Simulation summary

Formula & Symmetry & Case & Method & Remark & Result \\
\hline
W$_3$MoSe$_6$Te$_2$ & Pmm2 & - & r²SCAN+D3(BJ) & - & longest center-to-vertex distance in the Se coordination polyhedron 2.543 Å \\
C$_4$H$_9$NO$_4$Se & Pc & at 1.5 GPa & r²SCAN+D3(BJ) & - & longest center-to-vertex distance in the Se coordination polyhedron 1.938 Å; relative volume change -6.995 % \\
LuSe$_5$ & Cmcm & at 3 GPa & r²SCAN+D3(BJ) & - & longest center-to-vertex distance in the Se coordination polyhedron 2.982 Å; relative volume change -8.686 % \\
GeSe$_2$ & Fdd2 & +2.4% biaxial strain in the (100) plane & DFT (r2SCAN) & - & longest center-to-vertex distance in the Se coordination polyhedron 2.391 Å; out-of-plane strain normal to (100) -1.412 % \\
Sc$_4$AsSe$_3$ & Cmmm & -1.5% uniaxial strain along [010] & DFT (r2SCAN) & - & longest center-to-vertex distance in the Se coordination polyhedron 2.818 Å; average strain perpendicular to the loading direction 0.210 % \\
USSe & Pnma & +0.5% uniaxial strain along [100] & DFT-PBEsol & - & longest center-to-vertex distance in the Se coordination polyhedron 3.570 Å; average strain perpendicular to the loading direction -0.166 % \\
MgIn$_2$Se$_2$Te$_2$ & C2 & -2.4% biaxial strain in the (001) plane & hybrid DFT (HSE06) & - & longest center-to-vertex distance in the Se coordination polyhedron 2.610 Å; out-of-plane strain normal to (001) 1.768 % \\
Ge$_6$SSe$_2$Te$_3$ & C2/m & at 0.5 GPa & DFT (r2SCAN) & - & longest center-to-vertex distance in the Se coordination polyhedron 2.870 Å; relative volume change -0.840 % \\
Rb$_2$Ag$_2$ZrSe$_4$ & C222 & at 4 GPa & hybrid DFT (HSE06) & - & longest center-to-vertex distance in the Se coordination polyhedron 2.631 Å; relative volume change -12.77 % \\
SnGe4Se5 & C2/m & +1% uniaxial strain along [100] & DFT (r2SCAN) & - & longest center-to-vertex distance in the Se coordination polyhedron 2.964 Å; average strain perpendicular to the loading direction -0.277 % \\
beta-SnSe & - & at 0.5 GPa & r²SCAN+rVV10 & - & longest center-to-vertex distance in the Se coordination polyhedron 2.996 Å; relative volume change -1.354 % \\
orthorhombic Bi$_2$Se$_3$ & - & -0.75% uniaxial strain along [010] & DFT (r2SCAN) & - & longest center-to-vertex distance in the Se coordination polyhedron 3.208 Å; average strain perpendicular to the loading direction 0.346 % \\
ordered Pb$_2$CdTe$_{0.5}$S$_{0.5}$Se$_2$ & C2 & +1.6% biaxial strain in the (100) plane & hybrid DFT (HSE06) & - & longest center-to-vertex distance in the Se coordination polyhedron 3.249 Å \\
C$_4$H$_{10}$Se & P2$_1$ & at 3 GPa & rVV10 & - & longest center-to-vertex distance in the Se coordination polyhedron 1.490 Å; relative volume change -15.17 % \\
Cd3Zn2Se3Te2 & Cm & -1.5% uniaxial strain along [100] & DFT (r2SCAN) & - & longest center-to-vertex distance in the Se coordination polyhedron 2.682 Å; average strain perpendicular to the loading direction 0.479 % \\
Al$_2$Ga$_2$S$_5$Se & C2 & +1.5% biaxial strain in the (001) plane & hybrid DFT (HSE06) & - & longest center-to-vertex distance in the Se coordination polyhedron 2.576 Å; out-of-plane strain normal to (001) -0.944 % \\
Ge4SSe3 & Pm & +2% uniaxial strain along [010] & r²SCAN+rVV10 & - & longest center-to-vertex distance in the Se coordination polyhedron 2.569 Å; average strain perpendicular to the loading direction -0.896 % \\
ordered GeSe$_{0.25}$Te$_{0.75}$ & Cm & -3.6% biaxial strain in the (001) plane, other dimensions held & hybrid DFT (HSE06) & doubtful: two programs disagree under PBEsol & longest center-to-vertex distance in the Se coordination polyhedron 2.635 Å \\
IrSeBr & Pmmn & at 2 GPa & r²SCAN+D3(BJ) & - & longest center-to-vertex distance in the Se coordination polyhedron 2.486 Å; relative volume change -5.495 % \\
KAg$_3$ZrSe$_2$S$_2$ & Cmm2 & +3% biaxial strain in the (001) plane & hybrid DFT (HSE06) & - & longest center-to-vertex distance in the Se coordination polyhedron 2.792 Å; out-of-plane strain normal to (001) -2.021 % \\
As$_2$Se$_3$ & C2/m & at 3 GPa & HSE06+D3 & - & longest center-to-vertex distance in the Se coordination polyhedron 2.761 Å; relative volume change -9.541 % \\
LuNbSe4 & C2/c & -0.5% biaxial strain in the (001) plane & DFT (r2SCAN) & - & longest center-to-vertex distance in the Se coordination polyhedron 2.960 Å; out-of-plane strain normal to (001) 0.437 % \\
Y7Ni2TeSe & Imm2 & - & DFT (r2SCAN) & - & longest center-to-vertex distance in the Se coordination polyhedron 3.196 Å \\
C$_{18}$H$_{22}$Al$_2$O$_4$Se$_2$ & P$\bar{1}$ & at 3 GPa & HSE06+D3 & - & longest center-to-vertex distance in the Se coordination polyhedron 1.900 Å; relative volume change -16.40 % \\